First-principles data

DFT-HSE06 run on RbNaPb2O3 (space group R32) finished: calculated band gap = 3.0 eV
DFT-r2SCAN run on Cs5AgCl4 (space group R-3m) finished: calculated band gap = 1.9 eV
r2SCAN+rVV10 run on CsAg3TiS4 (space group P-43m) finished: volume = 28 Å³/atom
DFT-PBEsol run on Sr2(BN2)(N3) (space group R-3m) finished: volume = 18 Å³/atom
DFT-r2SCAN run on ThAuSi (space group P-6m2) finished: resistivity at 300 K of a square wire 8 nm wide in r2SCAN = 127.3 μΩ cm
DFT-r2SCAN run on orthorhombic BaGa (space group #63) finished: energy of formation = -0.4 eV/atom
r2SCAN, of the electrons alone, at long wavelengths run on tetragonal RbB3O5 (space group #82) finished: refractive index = 1.565, birefringence = 0.059
DFT-HSE06 run on monoclinic GaAl3N4 (space group #6) finished: volume = 11 Å³/atom
r2SCAN+rVV10 run on monoclinic Ga2Se2S (space group #9) finished: volume = 24 Å³/atom
DFT-HSE06 run on La2ThO4Te (space group P4/mmm) finished: calculated least direct gap = 2.90 eV, calculated band gap with spin-orbit coupling = 2.57 eV, density = 7.59 g/cm³, energy above competing phases = 14 meV/atom
DFT-r2SCAN run on hexagonal CaYAl2Si2 (space group #187) finished: net moment = 0.0 μB/atom
r2SCAN+rVV10 run on ScOCl (space group Pmmn) finished: energy of formation = -3.3 eV/atom; vs experiment: formation enthalpy = -957.3 kJ/mol, or -3.307 eV/atom (298 K)